DFT results

When InGaAlAs₃ (Cm) is calculated with PBEsol0, the calculated largest spacing between adjacent energy levels near the Fermi level is 1.920 eV and the calculated HOMO-LUMO energy gap ΔE_HL is 1.920 eV.
We ran r²SCAN on the (010) facet of Te₂GeO₆ (P2₁/c) (thickness t = 13.8 Å) and found that its IP is 7.1 eV.
When In₂Al₅AsSb₆ (Cm) is calculated with LDA, the calculated bandgap energy is 0.6 eV.
When Ga₂Al₂As₃P (Fmm2) is calculated with GGA-PBE, the B_0 is 68 GPa.
When the (100) facet of AlPO₄ (I-4) (thickness t = 7.6 Å) is calculated with GGA-PBEsol, the electron affinity χ is 4.7 eV.
We ran GGA-PBEsol on WHfTi₂O₈ (P2) and found that its mass per unit volume is 6.583 g/cm3, its average nearest-neighbor distance ⟨d_NN⟩ is 1.960 angstrom, its unit-cell parameter a is 5.473 angstrom, its b-axis lattice constant is 5.479 angstrom, its lattice parameter c is 5.630 angstrom and its conventional unit cell angle β is 118.9 deg.
We ran optB88-vdW on Sr₂LaRuO₆ (R-3) (remark: doubtful: the gap is so narrow that the bands may be inverted) and found that its m_e* is 0.77 m₀.
When a neutral Si monovacancy (V_Si) (site 1 of 4) in ZrTiSi₄ (Amm2) (30-atom supercell, elemental reference states) is calculated with revPBE (remark: doubtful: it includes the strain energy of another functional's geometry), the E_form is 0.9 eV.